Relaxed structures from a DFT study of interstitial B at the 90° Shockley partial in Ge (Fd-3m)

They can include metastable forms and reference structures, such as a clean host or a free molecule. Learned potentials proposed many of the starting structures, and made any amorphous part.

The defect in the dipole's cell (BGe576, charge -2, net moment 0.6 μB), relaxed in r2SCAN:
577
Lattice="19.6782 -19.7375 0.0104 21.9969 19.7375 -0.0297 0 0 16.0607" pbc="T T T"
Ge 20.517 -16.857 0.017
Ge 22.797 -16.023 0.013
Ge 15.759 -13.55 0.007
Ge 22.701 -13.566 0.01
Ge 18.072 -12.727 0.012
Ge 24.977 -12.702 0.007
Ge 11.017 -10.307 0.008
Ge 18.029 -10.261 0.009
Ge 24.94 -10.263 0.004
Ge 20.347 -9.446 0.009
Ge 20.369 -6.984 0.01
Ge 8.611 -6.155 0.003
Ge 15.726 -6.154 0.003
Ge 22.69 -6.162 0.007
Ge 29.544 -6.241 0.007
Ge 29.598 -3.824 0
Ge 15.825 -3.685 0.003
Ge 22.794 -3.701 0.009
Ge 36.238 -3.691 0.035
Ge 3.825 -2.887 0.017
Ge 18.196 -2.873 0.005
Ge 25.115 -2.865 0.001
Ge 18.518 -0.42 0.01
Ge 38.243 -0.41 0.003
Ge 1.141 0.414 0.04
Ge 20.853 0.42 -0.004
Ge 35.906 0.411 -0.012
Ge 7.682 2.915 -0.007
Ge 21.164 2.872 0.001
Ge 14.363 3.023 0.015
Ge 30.743 3.448 0.018
Ge 23.519 3.689 0.001
Ge 37.865 3.724 -0.022
Ge 16.664 3.776 0.002
Ge 30.709 5.982 0.006
Ge 16.723 6.215 0.004
Ge 23.624 6.152 -0.004
Ge 25.973 6.944 0
Ge 33.025 6.927 -0.017
Ge 19.028 7.02 -0.003
Ge 25.993 9.418 -0.007
Ge 12.156 9.47 -0.014
Ge 19.042 9.47 0.001
Ge 28.328 10.23 0.002
Ge 14.444 10.3 0.024
Ge 21.349 10.287 -0.009
Ge 21.306 12.746 -0.008
Ge 28.293 12.715 -0.012
Ge 16.675 13.59 0.012
Ge 23.616 13.559 -0.014
Ge 23.516 16.02 -0.012
Ge 18.846 16.863 0.002
Ge 31.797 -2.804 0.055
Ge 3.503 -0.42 0.083
Ge 31.499 -0.326 0.06
Ge 7.953 0.446 0.068
Ge 14.397 12.743 0.055
Ge 13.921 0.646 0.273
Ge 11.603 0.65 1.303
B 32.601 0.384 1.721
Ge 11.048 3.004 1.839
Ge 12.192 -6.089 1.942
Ge 12.229 -3.583 1.87
Ge 34.58 -0.318 1.927
Ge 32.108 2.496 1.926
Ge 8.723 7.072 1.937
Ge 17.06 -16.84 2.022
Ge 19.354 -16.013 2.025
Ge 19.245 -13.555 2.02
Ge 26.132 -13.527 1.999
Ge 14.556 -12.755 2.019
Ge 21.544 -12.735 2.017
Ge 14.526 -10.273 2.008
Ge 21.5 -10.279 2.014
Ge 28.377 -10.243 1.982
Ge 9.844 -9.455 2.018
Ge 23.799 -9.451 2.015
Ge 30.691 -9.48 2.005
Ge 16.856 -9.444 2.021
Ge 30.668 -7.06 2.01
Ge 16.877 -6.97 2.022
Ge 23.813 -7.003 2.015
Ge 9.843 -6.943 2.005
Ge 19.217 -6.161 2.02
Ge 26.118 -6.196 2.005
Ge 26.184 -3.753 2.003
Ge 5.031 -3.701 2.028
Ge 19.317 -3.695 2.024
Ge 28.501 -3.022 2.018
Ge 21.662 -2.872 2.013
Ge 7.351 -2.835 2.039
Ge 14.669 -2.814 1.99
Ge 35.067 -2.784 2.022
Ge 28.931 -0.607 2.004
Ge 21.945 -0.417 2.008
Ge 17.485 0.43 2.038
Ge 24.313 0.39 1.954
Ge 39.367 0.432 1.994
Ge 24.678 2.838 1.995
Ge 4.276 2.883 2.014
Ge 17.725 2.888 2.012
Ge 27.096 3.588 1.983
Ge 34.333 3.635 1.997
Ge 20.047 3.712 2.008
Ge 6.519 3.767 1.979
Ge 13.277 3.903 1.995
Ge 27.157 6.077 1.99
Ge 34.23 6.113 1.989
Ge 20.151 6.17 2.002
Ge 13.303 6.309 2.007
Ge 29.53 6.851 2.01
Ge 22.475 6.991 1.999
Ge 15.608 7.056 2.009
Ge 29.526 9.373 1.998
Ge 15.602 9.487 2.017
Ge 22.502 9.454 1.998
Ge 17.894 10.308 2.003
Ge 24.828 10.266 1.995
Ge 24.795 12.735 1.994
Ge 17.843 12.756 2.001
Ge 20.138 13.573 1.997
Ge 27.118 13.564 1.994
Ge 20.031 16.026 1.993
Ge 22.318 16.849 1.99
Ge 22.014 19.313 2
Ge 32.918 -6.153 2.076
Ge 32.833 -3.692 2.086
Ge 15.175 -0.383 2.081
Ge 4.678 0.43 2.088
Ge 7.09 -0.361 2.194
Ge 31.16 -0.172 2.999
Ge 11.745 -0.36 3.605
Ge 11.125 -2.768 3.906
Ge 27.683 0.3 3.921
Ge 35.869 0.418 3.898
Ge 9.895 3.857 3.861
Ge 9.88 6.281 3.92
Ge 20.525 -16.852 4.033
Ge 22.802 -16.014 4.032
Ge 15.76 -13.56 4.026
Ge 22.698 -13.563 4.025
Ge 18.072 -12.735 4.029
Ge 24.983 -12.732 4.018
Ge 11.01 -10.322 4.021
Ge 18.03 -10.272 4.024
Ge 24.936 -10.29 4.018
Ge 20.347 -9.455 4.024
Ge 27.228 -9.471 4
Ge 13.337 -9.436 4.008
Ge 20.368 -6.995 4.023
Ge 27.216 -7.046 4.016
Ge 13.346 -6.931 3.984
Ge 29.529 -6.317 4.027
Ge 22.684 -6.17 4.022
Ge 8.679 -6.071 4.022
Ge 15.706 -6.13 4.029
Ge 29.502 -3.915 4.046
Ge 22.778 -3.714 4.018
Ge 36.27 -3.69 3.985
Ge 15.778 -3.648 4.036
Ge 8.667 -3.547 4.016
Ge 3.795 -2.894 4.025
Ge 18.169 -2.86 4.034
Ge 25.098 -2.904 4.014
Ge 25.346 -0.451 3.986
Ge 3.478 -0.428 4.033
Ge 38.233 -0.409 3.982
Ge 1.149 0.421 4.014
Ge 20.844 0.42 4.039
Ge 28.238 2.722 4.004
Ge 14.301 2.913 3.977
Ge 21.17 2.873 4.011
Ge 35.564 2.873 4.014
Ge 7.632 3.013 4.013
Ge 30.763 3.328 3.97
Ge 16.611 3.723 4.013
Ge 23.525 3.689 3.995
Ge 37.867 3.717 4.009
Ge 30.708 5.916 3.999
Ge 16.702 6.179 4.011
Ge 23.633 6.157 3.998
Ge 33.016 6.905 3.999
Ge 19.012 6.998 4.006
Ge 25.985 6.951 3.985
Ge 12.166 7.079 4.012
Ge 26.011 9.434 3.992
Ge 12.154 9.498 4.019
Ge 19.032 9.453 4.002
Ge 14.453 10.295 4.02
Ge 21.34 10.275 4.004
Ge 28.353 10.258 3.991
Ge 14.418 12.731 4.032
Ge 21.298 12.734 4
Ge 28.341 12.762 3.991
Ge 23.605 13.549 3.998
Ge 16.69 13.59 4
Ge 23.496 16.009 3.995
Ge 18.87 16.867 3.996
Ge 18.48 -0.406 4.09
Ge 14.036 0.451 4.06
Ge 31.711 -2.969 4.208
Ge 8.06 0.624 4.296
Ge 31.057 -0.727 5.284
Ge 10.368 0.64 5.34
Ge 28.692 -0.705 5.901
Ge 10.932 2.982 5.867
Ge 17.055 -16.856 6.048
Ge 19.35 -16.025 6.047
Ge 19.239 -13.567 6.04
Ge 26.13 -13.514 6.04
Ge 14.566 -12.74 6.032
Ge 21.539 -12.745 6.037
Ge 14.53 -10.264 6.015
Ge 21.489 -10.291 6.035
Ge 28.385 -10.259 6.002
Ge 9.84 -9.462 6.026
Ge 23.788 -9.471 6.027
Ge 30.686 -9.463 6.038
Ge 16.861 -9.445 6.029
Ge 9.839 -6.953 6.026
Ge 16.883 -6.976 6.025
Ge 23.789 -7.028 6.033
Ge 19.221 -6.165 6.03
Ge 26.09 -6.237 6.028
Ge 12.185 -6.096 6.007
Ge 26.107 -3.811 6.041
Ge 5.014 -3.724 6.018
Ge 19.326 -3.703 6.029
Ge 12.211 -3.592 5.981
Ge 28.401 -3.096 6.046
Ge 21.669 -2.875 6.028
Ge 35.175 -2.905 6.027
Ge 7.314 -2.832 6.011
Ge 21.964 -0.421 6.03
Ge 34.939 -0.441 5.971
Ge 24.296 0.413 6.005
Ge 39.394 0.421 5.98
Ge 4.282 2.893 6.027
Ge 17.707 2.882 6.025
Ge 24.656 2.86 6.005
Ge 27.05 3.639 5.977
Ge 13.241 3.748 5.994
Ge 20.041 3.704 6.015
Ge 34.343 3.673 6.033
Ge 6.53 3.788 6.041
Ge 27.136 6.113 5.995
Ge 34.242 6.144 6.014
Ge 13.275 6.194 6.002
Ge 20.147 6.168 6.013
Ge 29.509 6.872 5.978
Ge 8.738 7.046 5.956
Ge 15.576 7.012 6.015
Ge 22.476 6.981 6.007
Ge 22.5 9.444 6.007
Ge 29.517 9.385 5.989
Ge 15.587 9.457 6.021
Ge 17.888 10.279 6.005
Ge 24.827 10.251 6.001
Ge 17.849 12.728 5.993
Ge 24.789 12.72 6
Ge 27.109 13.545 5.996
Ge 20.141 13.563 6.007
Ge 20.039 16.019 6
Ge 22.328 16.848 6.005
Ge 22.066 19.32 6.004
Ge 30.675 -7.044 6.051
Ge 32.968 -6.249 6.072
Ge 32.954 -3.823 6.128
Ge 14.621 -2.814 6.069
Ge 6.81 -0.392 6.12
Ge 4.509 0.425 6.064
Ge 17.309 0.437 6.1
Ge 32.023 2.775 6.105
Ge 14.886 -0.345 6.202
Ge 32.712 0.415 6.573
Ge 10.227 -0.392 7.617
Ge 10.842 -2.806 7.914
Ge 27.793 0.345 7.934
Ge 9.896 3.839 7.908
Ge 22.807 -16.019 8.047
Ge 15.746 -13.567 8.046
Ge 22.708 -13.561 8.043
Ge 18.062 -12.738 8.048
Ge 24.984 -12.695 8.04
Ge 11.008 -10.306 8.041
Ge 18.021 -10.271 8.043
Ge 24.949 -10.253 8.037
Ge 13.343 -9.457 8.024
Ge 20.341 -9.452 8.042
Ge 27.25 -9.436 8.012
Ge 13.37 -6.969 8
Ge 20.36 -6.99 8.044
Ge 27.262 -6.997 8.032
Ge 8.608 -6.154 8.03
Ge 15.722 -6.157 8.035
Ge 22.68 -6.168 8.042
Ge 36.32 -3.785 8.015
Ge 8.52 -3.676 8.022
Ge 15.822 -3.686 8.035
Ge 22.769 -3.706 8.048
Ge 3.826 -2.892 8.044
Ge 18.192 -2.873 8.037
Ge 25.091 -2.889 8.045
Ge 18.517 -0.419 8.041
Ge 25.415 -0.436 7.991
Ge 38.354 -0.429 8.007
Ge 20.853 0.423 8.027
Ge 36.041 0.368 7.978
Ge 28.198 2.798 7.982
Ge 35.547 2.815 8.041
Ge 7.681 2.912 8.024
Ge 21.162 2.876 8.026
Ge 14.364 3.022 8.043
Ge 30.626 3.567 8.024
Ge 23.517 3.693 8.019
Ge 37.847 3.705 8.033
Ge 16.664 3.779 8.029
Ge 30.655 6.065 8.014
Ge 16.722 6.219 8.027
Ge 23.622 6.156 8.018
Ge 9.871 6.261 7.964
Ge 25.972 6.947 8.01
Ge 33.003 6.926 8.015
Ge 12.17 7.037 8.005
Ge 19.029 7.022 8.021
Ge 25.99 9.42 8.012
Ge 12.16 9.456 8.015
Ge 19.042 9.473 8.019
Ge 28.329 10.222 8.005
Ge 14.458 10.261 8.039
Ge 21.352 10.282 8.017
Ge 21.309 12.739 8.015
Ge 28.292 12.71 8.004
Ge 16.717 13.519 8.012
Ge 23.619 13.553 8.012
Ge 23.516 16.014 8.012
Ge 18.895 16.84 8.017
Ge 20.532 -16.857 8.052
Ge 29.573 -6.2 8.055
Ge 29.605 -3.757 8.067
Ge 3.518 -0.424 8.114
Ge 1.165 0.414 8.072
Ge 7.948 0.443 8.1
Ge 14.431 12.692 8.067
Ge 31.921 -2.971 8.171
Ge 13.922 0.645 8.303
Ge 32.539 -0.651 8.776
Ge 11.604 0.649 9.332
Ge 34.82 -0.629 9.837
Ge 12.227 -3.579 9.901
Ge 11.049 3.002 9.869
Ge 19.248 -13.558 10.05
Ge 26.132 -13.532 10.031
Ge 14.512 -12.798 10.049
Ge 21.547 -12.732 10.047
Ge 14.502 -10.301 10.039
Ge 21.504 -10.276 10.044
Ge 28.377 -10.253 10.015
Ge 30.69 -9.501 10.032
Ge 9.838 -9.442 10.047
Ge 23.805 -9.441 10.046
Ge 30.678 -7.085 10.043
Ge 23.823 -6.99 10.045
Ge 9.839 -6.934 10.035
Ge 26.131 -6.174 10.038
Ge 12.191 -6.084 9.973
Ge 26.214 -3.723 10.042
Ge 35.221 -3.027 10.049
Ge 14.668 -2.811 10.021
Ge 28.742 -0.467 9.998
Ge 21.94 -0.416 10.044
Ge 24.304 0.407 10.016
Ge 39.402 0.42 10.027
Ge 4.28 2.879 10.047
Ge 17.727 2.895 10.042
Ge 24.658 2.857 10.027
Ge 34.184 3.519 10.026
Ge 27.057 3.633 10.023
Ge 20.052 3.717 10.04
Ge 6.522 3.763 10.011
Ge 13.278 3.899 10.025
Ge 34.168 6.044 10.017
Ge 27.136 6.113 10.021
Ge 20.151 6.178 10.034
Ge 13.306 6.304 10.037
Ge 29.496 6.915 10.039
Ge 15.612 7.049 10.04
Ge 22.479 6.99 10.031
Ge 8.722 7.064 9.968
Ge 29.509 9.414 10.024
Ge 22.501 9.453 10.03
Ge 17.903 10.292 10.035
Ge 24.829 10.26 10.025
Ge 17.859 12.734 10.038
Ge 24.792 12.731 10.026
Ge 20.15 13.558 10.029
Ge 27.118 13.553 10.022
Ge 20.047 16.008 10.027
Ge 22.329 16.841 10.022
Ge 22.041 19.307 10.032
Ge 17.073 -16.855 10.053
Ge 19.362 -16.015 10.055
Ge 16.839 -9.463 10.052
Ge 16.866 -6.983 10.054
Ge 32.969 -6.296 10.114
Ge 19.208 -6.167 10.053
Ge 5.027 -3.709 10.059
Ge 19.307 -3.699 10.058
Ge 21.65 -2.873 10.054
Ge 28.527 -2.928 10.075
Ge 7.346 -2.838 10.07
Ge 15.177 -0.38 10.113
Ge 4.676 0.426 10.126
Ge 17.489 0.435 10.071
Ge 31.707 2.761 10.094
Ge 15.609 9.477 10.05
Ge 32.958 -3.884 10.159
Ge 7.087 -0.364 10.228
Ge 31.028 0.367 10.325
Ge 11.745 -0.358 11.635
Ge 11.123 -2.766 11.937
Ge 35.834 0.361 11.904
Ge 9.896 3.852 11.892
Ge 15.744 -13.581 12.048
Ge 24.984 -12.731 12.048
Ge 11.009 -10.307 12.048
Ge 24.939 -10.287 12.048
Ge 27.229 -9.467 12.029
Ge 13.336 -9.429 12.037
Ge 27.224 -7.04 12.043
Ge 13.346 -6.925 12.013
Ge 29.532 -6.308 12.04
Ge 22.788 -3.705 12.049
Ge 8.664 -3.545 12.047
Ge 25.11 -2.882 12.046
Ge 25.363 -0.427 12.044
Ge 38.22 -0.429 11.978
Ge 27.698 0.35 12.04
Ge 35.517 2.829 12.004
Ge 14.303 2.915 12.009
Ge 21.172 2.876 12.048
Ge 7.633 3.009 12.045
Ge 16.613 3.727 12.047
Ge 23.529 3.691 12.046
Ge 37.834 3.689 12.014
Ge 16.703 6.183 12.049
Ge 23.632 6.158 12.039
Ge 9.88 6.274 11.951
Ge 33.007 6.925 12.031
Ge 19.013 7.003 12.045
Ge 25.984 6.956 12.038
Ge 12.167 7.069 12.042
Ge 26.008 9.437 12.033
Ge 12.156 9.485 12.048
Ge 19.03 9.458 12.049
Ge 21.34 10.274 12.042
Ge 28.349 10.264 12.04
Ge 21.296 12.732 12.044
Ge 28.338 12.765 12.03
Ge 23.604 13.545 12.035
Ge 23.491 16.005 12.036
Ge 18.894 16.851 12.036
Ge 20.53 -16.856 12.062
Ge 22.806 -16.015 12.062
Ge 22.699 -13.564 12.055
Ge 18.061 -12.747 12.053
Ge 18.026 -10.281 12.052
Ge 20.345 -9.457 12.052
Ge 20.37 -6.995 12.052
Ge 22.687 -6.163 12.051
Ge 8.677 -6.067 12.056
Ge 15.705 -6.127 12.059
Ge 29.558 -3.904 12.057
Ge 36.323 -3.766 12.087
Ge 15.777 -3.645 12.067
Ge 31.797 -3.017 12.148
Ge 3.793 -2.9 12.061
Ge 18.167 -2.857 12.067
Ge 3.471 -0.433 12.073
Ge 18.486 -0.402 12.123
Ge 1.139 0.414 12.062
Ge 20.855 0.422 12.083
Ge 14.036 0.453 12.091
Ge 28.18 2.791 12.059
Ge 30.613 3.593 12.12
Ge 30.651 6.082 12.075
Ge 14.463 10.26 12.069
Ge 14.438 12.682 12.105
Ge 16.711 13.534 12.059
Ge 8.06 0.62 12.329
Ge 31.257 -0.653 12.529
Ge 10.368 0.639 13.373
Ge 29.033 -0.652 13.837
Ge 10.933 2.981 13.899
Ge 14.535 -10.258 14.041
Ge 28.384 -10.262 14.029
Ge 26.113 -6.194 14.049
Ge 12.186 -6.093 14.038
Ge 12.212 -3.59 14.011
Ge 28.484 -3.023 14.045
Ge 7.314 -2.832 14.045
Ge 34.911 -0.442 13.992
Ge 39.321 0.409 14.025
Ge 32.028 2.797 14.037
Ge 13.241 3.75 14.027
Ge 34.337 3.689 14.029
Ge 13.274 6.196 14.036
Ge 20.147 6.168 14.05
Ge 34.252 6.154 14.03
Ge 8.736 7.044 13.985
Ge 22.476 6.981 14.047
Ge 22.5 9.445 14.046
Ge 24.827 10.251 14.043
Ge 24.788 12.721 14.038
Ge 27.108 13.545 14.036
Ge 22.32 16.85 14.049
Ge 22.018 19.318 14.042
Ge 17.044 -16.858 14.058
Ge 19.343 -16.028 14.063
Ge 19.237 -13.567 14.064
Ge 26.129 -13.516 14.069
Ge 14.571 -12.732 14.053
Ge 21.539 -12.742 14.063
Ge 21.496 -10.284 14.062
Ge 9.841 -9.456 14.062
Ge 23.797 -9.455 14.054
Ge 30.684 -9.467 14.059
Ge 16.865 -9.44 14.056
Ge 30.67 -7.051 14.066
Ge 16.887 -6.972 14.054
Ge 23.81 -7.006 14.058
Ge 9.841 -6.949 14.057
Ge 19.226 -6.161 14.058
Ge 32.952 -6.225 14.105
Ge 26.174 -3.753 14.056
Ge 5.014 -3.724 14.055
Ge 19.333 -3.7 14.057
Ge 21.678 -2.87 14.06
Ge 35.131 -2.904 14.055
Ge 14.621 -2.812 14.1
Ge 21.988 -0.419 14.073
Ge 4.507 0.423 14.098
Ge 17.31 0.438 14.131
Ge 24.33 0.402 14.082
Ge 32.642 0.402 14.135
Ge 4.281 2.892 14.059
Ge 17.709 2.883 14.058
Ge 24.662 2.853 14.059
Ge 27.054 3.638 14.074
Ge 20.043 3.705 14.052
Ge 6.529 3.787 14.071
Ge 27.137 6.114 14.056
Ge 29.5 6.908 14.089
Ge 15.576 7.011 14.06
Ge 29.512 9.408 14.057
Ge 15.586 9.456 14.08
Ge 17.884 10.284 14.062
Ge 17.841 12.735 14.075
Ge 20.133 13.569 14.052
Ge 20.029 16.027 14.06
Ge 32.895 -3.801 14.165
Ge 6.809 -0.392 14.156
Ge 14.887 -0.343 14.232
Ge 10.229 -0.393 15.648
Ge 10.844 -2.806 15.945
Ge 28.036 0.28 15.943
Ge 9.897 3.843 15.939
Ge 27.237 -9.448 16.037
Ge 13.374 -6.966 16.028
Ge 25.542 -0.427 16.041
Ge 28.293 2.756 16.032
Ge 35.568 2.871 16.034
Ge 9.871 6.266 15.995
Ge 12.168 7.047 16.038
Ge 13.351 -9.453 16.052
Ge 27.24 -7.016 16.053
Ge 8.523 -3.677 16.053
